We ran DFT (r2SCAN) on MgZrIn₆ (P4/mmm) and found that its CIELAB lightness is 87, its CIE 1976 a* coordinate is 1, its CIELAB b* (+ yellow, − blue) is 1 and its chroma C* is 2.
When Sr₂LaGe₆ (P6/mmm) is calculated with DFT (r2SCAN), the CIELAB lightness is 79, the CIE 1976 a* coordinate is -1, the CIELAB b* (+ yellow, − blue) is 4 and the chroma C* is 4.
When La₂Ir₃PtGa₄ (P4̄m2) is calculated with DFT (r2SCAN), the CIELAB lightness is 77, the CIE 1976 a* coordinate is -3, the CIELAB b* (+ yellow, − blue) is -2 and the chroma C* is 3.
When CaSc₂Ag₃ (P4/mmm) is calculated with DFT (r2SCAN), the CIELAB lightness is 71, the CIE 1976 a* coordinate is 4, the CIELAB b* (+ yellow, − blue) is 1 and the chroma C* is 4.